Calculated properties

r2SCAN+rVV10 predicts that EtSH adsorbed on α-quartz SiO2(10-10) with 7.6 vicinal silanols per nm² (undissociated, 0.76 molecules/nm²) (remark: this method missed its lab check) has an adsorption energy (negative if bound) of -0.51 eV.
PBEsol gives the In solute atom at the (111) surface of Al (No. 225) (In substituting for an edge Al atom of the close-packed B-type step (triangular microfacet) on unreconstructed vicinal (332), terrace width 13.1 Å, one In per 8.5 Å of step) a height above the unrelaxed step edge of 0.37 Å, an offset from the unrelaxed step edge towards the lower terrace of 0.10 Å and a shortest In-Al distance of 2.93 Å.
ωB97M-V/SMD//B3LYP-D4 gives the first transition state in the aqueous cleavage of the Si-C bond of SiF3-CH2OH (a cluster model of a low-k film, as made or after a plasma) by acid hydrolysis with H3O⁺ (3 further explicit waters, etchant at 1 mol/L, associative path; at this point: Si-O forms and 2 H transfers) a Si-C Wiberg bond order (bond to the leaving group) of 0.74, an intrinsic atomic orbital charge on the central Si of 1.94 e, an intrinsic atomic orbital charge on the leaving C of -0.50 e and a Si-O Wiberg bond order (forming bond) of 0.40.
r²SCAN predicts that rock salt GaN with As on 2.08% of the anion sites (relaxed lattice, Ga$_{48}$N$_{47}$As simulation cell) (remark: not checked against measurements) has a lattice constant a of 4.248 Å.
r2SCAN+rVV10 predicts that a bilayer of GaSe-type In2SSe (S-In-In-Se from the bottom) midway between AbbA BccB and AbbA CaaC stacking (site letters run upward through the stack, cations lowercase and anions uppercase) (remark: not checked against measurements) has an energy relative to AbbA BccB stacking of 19.40 meV per unit cell, an interlayer spacing between the facing atomic planes of 3.208 Å and an electrostatic potential step (vacuum above minus below) of 329.3 mV.
DD-PBE0 on HSE06 geometries gives Al on Ti's site next to F on O's site in rutile TiO2 (P42/mnm) (charge -1, spin 1/2, about C1 symmetry, nucleus: Ti with 6 O at 1.98 to 2.04 Å, with the most spin) (remark: not checked against measurements) a quadrupole coupling eQVzz/h of ⁴⁷Ti of 24.2 MHz.
r2SCAN on HSE06 geometries predicts that the Mg$_{Ti}$-F$_{O}$ complex in antiferrodistortive SrTiO$_3$ (charge 0, spin 1/2, on the O site with 4 Sr and 2 Ti at a mean 2.49 Å, about C1 symmetry, nucleus: Ti with 6 O at 1.85 to 2.09 Å, 2.02 Å from the atom with the most spin) (remark: this charge is never the stable one; some of the distortion may be the host's own; in a test radical the isotropic part was over 25% off the all-electron value) has an isotropic ⁴⁷Ti hyperfine coupling a of 4.75 MHz and an axial ⁴⁷Ti hyperfine coupling b (A∥ = a + 2b) of -0.25 MHz.
r²SCAN gives the H$_{i}$-F$_{O}$ complex in tetragonal SnO (charge 0, C2 but nearly C2v symmetry, local vibrational mode: the 2nd highest of 3) an isotope shift of the harmonic wavenumber (D in place of the defect's H) of -219.8 cm-1 and a harmonic H/D wavenumber ratio (D in place of the defect's H) of 1.376.
HSE06 on r2SCAN+rVV10 geometries predicts that polar orthorhombic (Pca21) HfO2 with Al on 6.25% of the cation sites and H on 3.12% of the anion sites (stress-free, one quasi-random Hf30Al2O62H2 cell, lowest unconstrained path found for polarization reversal in 32 formula units) has a calculated band gap (at the transition state) of 6.08 eV.
PBEsol gives layered hexagonal phase of AlN containing magnesium at 16.7% and zirconium at 16.7% of the cation sites, constrained to stay flat (-2% biaxial strain relative to the wurtzite phase's (0001) plane, one Al$_{32}$Mg$_8$Zr$_8$N$_{48}$ SQS cell) (remark: not checked against measurements) an energy relative to the wurtzite film of 356.8 meV per formula unit.
HSE06 gives the W$_{Hf}$-Al$_{Zr}$ complex in HfZrO$_4$ (No. 7) (polar orthorhombic phase, Hf and Zr in alternate (001) planes, charge -2, spin 3/2, about C1 symmetry, nucleus: W with 6 O at 2.08 to 2.24 Å, part of the defect and with the most spin) (remark: transition-metal guests' couplings missed their lab check; much of the isotropic part may be the PAW potential's error; the PAW potential made test molecules' isotropic parts too large; the orbital term is left out, and may be large; the isotropic part lacks core polarization; in a test radical the isotropic part was over 25% off the all-electron value) an isotropic ¹⁸³W hyperfine coupling a of -144 MHz.
r²SCAN predicts that an O atom (bonded to 2 In and 2 Zn; 2.73 Å from the defect) at an O vacancy with one H 3.7 Å away (charge -1; as H on metal; the missing O was bonded to 2 In and 2 Zn; the metals nearest to the vacant site are Zn at 1.8 Å, In at 2.0 Å, Zn at 2.3 Å, In at 2.7 Å and In at 3.4 Å) in amorphous In-Ga-Zn-O (In:Ga:Zn = 5:1:6) (remark: not checked against measurements; a learned potential made the glass; it may ionize in a larger cell; metals trap two of the electrons, and in HSE06 such forms are almost never as stable as charge +1; without the cell's charged background, about 0.2 eV higher per unit of positive charge; with the core hole its sign may differ) has an initial-state O 1s binding-energy shift (relative to its element's mean in the defect-free film) of 0.32 eV and an initial-state O 1s binding-energy shift (relative to the same atom without the defect) of 0.27 eV.
PBEsol on HSE06 geometries predicts that the Sc$_{Ga}$-Cd$_{Ga}$ complex in wurtzite GaN (charge 0, spin 1/2, about Cs symmetry, nucleus: Ga with 4 N at 1.89 to 1.96 Å, 3.92 Å from the atom with the most spin, mean of 2 alike) has a quadrupole coupling eQVzz/h of ⁶⁹Ga of -8.48 MHz and a net spin on the atom (in its Voronoi cell) of 0.000 electrons.
PBE0-D3(BJ) on a saddle from the learned potential OrbMol-v2 predicts that the gas-phase protolysis Ir(NH2)F5 + NH3 → Ir(NH2)2F4 + HF (remark: not checked against measurements; DFT didn't confirm this saddle; strong spin-orbit coupling is left out) has a transition-state electronic energy relative to the separated reactants (quartet path, step 1 of 2) of 88.8 kJ/mol and a transition-state electronic energy relative to the separated reactants (quartet path, step 2 of 2) of -17.4 kJ/mol.
rev-vdW-DF2//r2SCAN+rVV10 gives the reaction Cr* + 3 F* + SiCl4(g) → Cr vacancy + CrF2Cl(g) + SiFCl3(g) at a top Cr atom (originally bonded to 5 F) on fivefold-coordinated site on CrF$_3$(01$\bar{1}$2) (A = 1.27 nm² per surface cell) (remark: r2SCAN+rVV10 missed its lab check on which materials etch; includes a rearrangement of the surface; its electronic state is in doubt) an overall reaction energy per atom removed of 4.16 eV.
ωB97X-D3(BJ) gives gaseous Co(vtms)(CO)(NO)⁻ (doublet, anion of: carbonyl(nitrosyl)(vinyltrimethylsilane)cobalt) a Hirshfeld charge on the Co atom of -0.01 e, a Hirshfeld charge on the vinyltrimethylsilane ligand of -0.38 e, a Hirshfeld charge on the carbonyl ligand of -0.23 e, a Hirshfeld charge on the nitrosyl ligand of -0.38 e, a Hirshfeld spin population on the Co atom of -0.99 and a Hirshfeld spin population on the vinyltrimethylsilane ligand of 0.37.
HSE06 (relaxed in HSE06) predicts that the fluorine-on-oxygen substitutional defect in amorphous indium-gallium-zinc oxide (In:Ga:Zn molar ratio of 2:1:3) (O position with first-shell Zn at 1.88, 1.92 Å and In at 2.04 Å in the undefected host, E$_F$ at the CB minimum, (1/2)F$_2$ and (1/2)O$_2$ as energy references) (remark: a learned potential made the glass; not checked against measurements; one site in one model; includes a lasting rearrangement of the glass) has a formation energy (charge +1) of -1.14 eV.
r2SCAN+rVV10 gives the reaction GaMe3 → GaMe2* + Me* (dissociative adsorption) on uncovered Co(0001) surface (lateral cell area of 0.84 nm²) (remark: not checked against measurements) an adsorption energy before reaction (negative if bound) of -1.21 eV, a reaction energy (from the separated reactants to the product) of -2.00 eV and a reaction energy (from the separated reactants to the product, at the best site found) of -2.12 eV.
transition-state theory with Eckart tunneling on PW6B95-D3(BJ)//ωB97X-D3(BJ) gives the gas-phase reaction between CoCl$_2$ and SiF$_2$ yielding the insertion product Co(SiClF$_2$)Cl (remark: the same calculation in ωB97M-V missed its lab check on rates; in ωB97M-V at 300 °C it's limited by collisions, so only an upper bound; overstated, as the saddle lies below the reactants; may be far slower at low pressure) a log10 of the rate constant in cm³ molecule⁻¹ s⁻¹ (100 °C, high-pressure limit) of -9.5, a log10 of the rate constant in cm³ molecule⁻¹ s⁻¹ (200 °C, high-pressure limit) of -9.4, a log10 of the rate constant in cm³ molecule⁻¹ s⁻¹ (300 °C, high-pressure limit) of -9.4 and a log10 of the rate constant in cm³ molecule⁻¹ s⁻¹ (400 °C, high-pressure limit) of -9.4.
r²SCAN gives a K$_{Ta}$ center in TaC (No. 225) a Bader charge of K of 0.56 e, a magnetic moment of K of 0 μB, a relaxation volume of 7.8 Å³ and a shortest K-C distance of 2.39 Å.
r2SCAN ΔSCF on HSE06 geometries gives an O atom (bonded to 1 Si at 1.65 Å and 2 In at 2.15 to 2.18 Å; 3.9 Å from the defect's centre; 1.5 Å into the amorphous SiO2 from the interface) at an O vacancy with added H (charge +3; 1.8 Å into the amorphous InGaZnO4 from the interface) in a stack of amorphous SiO$_2$/amorphous InGaZnO$_4$ heterostructure (remark: atoms' shifts narrowly missed their lab check; one small model of the interface; includes a wider rearrangement of the stack; atoms move off their sites; the passivant doesn't stay bonded at the defect; a lower structure may be missing; includes this model's interface dipole) a core-level O 1s binding-energy shift (relative to the mean line inside the amorphous InGaZnO4 without the defect) of 2.22 eV.
B3LYP-D4/C-PCM gives the third intermediate in the aqueous cleavage of the Zr-O bond of Zr(OSiH3)2(OH)-OSiH3 (a cluster model of a silicate of Zr) by HF with H3O⁺ (3 further explicit waters, etchant at 1 mol/L, its parts already together, a path on which the metal first binds the new group; at this point: with the bond whole and a new group other than water on the metal) a Zr-O distance (bond to the leaving group) of 2.265 Å, a Zr-F distance (new bond) of 1.975 Å and an angle between the new bond and the bond to the leaving group of 167 degrees.
HISS gives C on Si's site with added F near the interface of SiO2 on the polar faces of 4H-SiC (5.8 Å into the 4H-SiC from interface 1, the Si face, (0001), of 4H-SiC against SiO2) (remark: one site in one model; the same calculation in HSE06 missed its lab check) a transition level above valence band of 4H-SiC (+1/-1) of 2.06 eV.
DD-PBE0 on HSE06 geometries predicts that a Sr$_{Zr}$ center in m-ZrO$_2$ (charge -1, spin 1/2, about C1 symmetry, nucleus: Zr with 7 O at 2.03 to 2.32 Å, 3.92 Å from the atom with the most spin) (remark: this charge is never the stable one) has a net spin on the atom (in its Voronoi cell) of 0.007 electrons.